Calculated properties

compound & functional & remark & base-10 logarithm of the equilibrium constant at 25 °C \\
\hline
the aqueous equilibrium [SbCl2(OH)2]⁻ + Cl⁻ + H⁺ ⇌ [SbCl3(OH)]⁻ + H2O & LC-ωPBE-D3(BJ)/SMD//B3LYP-D4 with no outer waters and a literature proton hydration energy & not checked against measurements, and ωB97M-V/SMD's mean absolute error on binding constants is 8.1 log units & 9.1 \\